Ag4ZrMg3 (P4/mmm, tetragonal) | HSE06 | volume per atom 19.0 Å3/atom
Mo3WO12 (Cm), +2.4% biaxial strain in the (001) plane | r2SCAN+SOC | volume per atom 14.2 Å3/atom
Al6RhBa (P4/mmm, tetragonal) | PET-OMAD-S (machine-learned potential) | volume per atom 20.1 Å3/atom
GaKSi (P-6m2, hexagonal) | GAM | volume per atom 28.2 Å3/atom